Hf3GeO in Cmcm, ε_[100] = -2.4%, uniaxial by GGA-PBEsol (remark: doubtful: the k-mesh, or the interpolation on it, may be too coarse) => density of states within about 0.2 eV of the Fermi level 0.322 states/eV per atom
intermetallic V5Ir in Cmmm, P = 6 GPa by r²SCAN => density of states within about 0.2 eV of the Fermi level 0.713 states/eV per atom
intermetallic Ru4PtRh3Co6 in Pm by GGA-PBEsol => volume 12.5 Å³/atom
Ba7Bi3N2 in I4/mmm by r²SCAN => density of states within about 0.4 eV of the Fermi level 0.642 states/eV per atom
intermetallic VAg2 in Immm by GGA-PBEsol (remark: not the ground state; doubtful) => volume 15.3 Å³/atom
intermetallic HfAu8 in I4/mmm by HSE (remark: doubtful: it includes the strain energy of another functional's geometry) => formation energy -0.16 eV/atom
intermetallic TaTi3Co12 in Immm, P = 4.5 GPa by GGA-PBEsol => volume 11.2 Å³/atom
Te2Se in R3m, biaxial ε_∥ = +2.4%, (0001) plane by HSE06+D3 => calculated band gap 0.51 eV
1T-Sc2CCl2 by HSE06+D3(BJ) => calculated band gap 1.66 eV
intermetallic Ni3In2 in Fddd by r²SCAN => density of states within about 0.2 eV of the Fermi level 0.628 states/eV per atom
CSe2 in P4_2/mnm, P = 4.5 GPa by DFT-LDA (remark: doubtful) => hole mass (harmonic mean over directions) 0.452 m_e
HfTiTa2Si4 in Pmmm, on the lattice of HfTiV2Si4 by optB88-vdW => density of states within about 0.2 eV of the Fermi level 0.480 states/eV per atom
Ti2Ag5 in R-3m, at 6 GPa by r²SCAN => change in volume -4.880 %
sudovikovite (PtSe2), strained +2.25% in shear between [1-100] and [11-20] by r²SCAN+D3(BJ) => density of states within about 0.2 eV of the Fermi level 0.159 states/eV per atom, mean Fermi velocity 3.412 10⁵ m/s, energy relative to the unstrained cell 2.076 meV/atom, shear stress 1.413 GPa
iron palladium arsenide FePdAs in P4/nmm by rVV10 => calculated band gap 0.00 eV
tetragonal LaVO4 in I41/amd, -1% uniaxial strain along [100] by HSE => calculated smallest direct gap 4.573 eV